Calculated properties

r²SCAN+rVV10 run on CeTl₂S₃ [C2/m, #12] finished: single-crystal elastic constant C11 = 72.1 GPa, single-crystal elastic constant C12 = 30.3 GPa, single-crystal elastic constant C13 = 30.4 GPa, single-crystal elastic constant C22 = 62.6 GPa, single-crystal elastic constant C23 = 27.0 GPa, single-crystal elastic constant C33 = 60.6 GPa
r²SCAN+U run on BaFeC₂O₆ [P-1, #2] finished: effective mass of electrons at an angle of 3° to [1−10] = 10 mₑ, effective mass of electrons at an angle of 2° to [110] = 20 mₑ, effective electron mass at 3° to the ab-plane normal = 44 mₑ
r2SCAN meta-GGA run on Cu₂Pt₃Rh [P4/mmm, #123] finished: E_form = -0.12 eV atom⁻¹
r²SCAN+U run on PtCoCa₂O₆ [P-1, #2] finished: abs(CQ) for Co = 157 MHz, highest Co NQR frequency = 33.6 MHz